| Compound | Symmetry | Functional | Remark | Formation energy per atom [eV/atom] |
|---|---|---|---|---|
| SrLaZnTaO₆ | F4̄3m, cubic | MACE-MPA-0+D3(BJ) (machine-learned potential) | - | -2.96 |
| YSc2GaN4 | I4/mmm | DFT-LDA | doubtful: it includes the strain energy of another functional's geometry | -1.69 |
| BaMg₄Si₃ | P4/mmm, tetragonal | GGA-PBE | - | -0.28 |
| RbMnV₂O₇ | P2/c, monoclinic | PBE+U | - | -2.28 |